Calculated properties

the cobalt aluminum germanide Co5Al4Ge (space group R-3m) was studied in Meep, on r2SCAN, where its photomask dense-line image contrast equals 97.8 % and its two-pitch best-focus delta of the mask equals 5.8 nm.

Within Meep, on r2SCAN, LaPt4In intermetallic (space group F-43m) is found to have a photomask dense-line image contrast of 94.2 % and a two-pitch best-focus delta of the mask of 7.5 nm.

Mg2ZrCu intermetallic (space group I4/mmm) was studied in Meep, on r2SCAN, where its photomask dense-line image contrast equals 92.3 % and its two-pitch best-focus delta of the mask equals 15.4 nm.

ScPtZn intermetallic (space group Cmcm) was studied in Meep, on r2SCAN, where its photomask dense-line image contrast equals 92.7 % and its two-pitch best-focus delta of the mask equals 10.1 nm.

Within Meep, on r2SCAN, LaPdSn3 intermetallic (space group Cmmm) is found to have a photomask dense-line image contrast of 92.8 % and a two-pitch best-focus delta of the mask of 12.0 nm.

Within Meep, on r2SCAN, the lanthanum cobalt antimonide LaCoSb2 (space group P4/nmm) is found to have a photomask dense-line image contrast of 94.3 % and a two-pitch best-focus delta of the mask of 7.7 nm.

Within Meep, on r2SCAN with the gap of HSE06, chalcopyrite copper indium telluride is found to have a photomask dense-line image contrast of 94.7 % and a two-pitch best-focus delta of the mask of 6.0 nm.

Within Meep, on r2SCAN, TiW2Re intermetallic (space group Immm) is found to have a photomask dense-line image contrast of 90.1 % and a two-pitch best-focus delta of the mask of 12.1 nm.

Nd2Ho2Ir3 (space group R-3m) was studied in Meep, on r2SCAN, where its photomask dense-line image contrast equals 92.6 % and its two-pitch best-focus delta of the mask equals 9.0 nm.

the scandium titanium nitride ScTi3N4 (space group Cmmm) was studied in Meep, on r2SCAN, where its photomask dense-line image contrast equals 98.0 % and its two-pitch best-focus delta of the mask equals 5.5 nm.

Within Meep, on r2SCAN, the strontium lead nitride Sr9Pb3N2 (space group P-3m1) is found to have a photomask dense-line image contrast of 95.7 % and a two-pitch best-focus delta of the mask of 15.0 nm.

Within Meep, on r2SCAN, TiW4 intermetallic (space group C2/m) is found to have a photomask dense-line image contrast of 90.4 % and a two-pitch best-focus delta of the mask of 11.8 nm.

Pd3AgBi (space group Cm) was studied in Meep, on r2SCAN+rVV10, where its photomask dense-line image contrast equals 95.5 % and its two-pitch best-focus delta of the mask equals 8.6 nm.

TbAlSi2 (space group P-3m1) was studied in Meep, on r2SCAN, where its photomask dense-line image contrast equals 92.1 % and its two-pitch best-focus delta of the mask equals 14.6 nm.

Within Meep, on r2SCAN, the nickel bismuth selenide Ni3Bi2Se2 (space group C2/m) is found to have a photomask dense-line image contrast of 94.5 % and a two-pitch best-focus delta of the mask of 12.1 nm.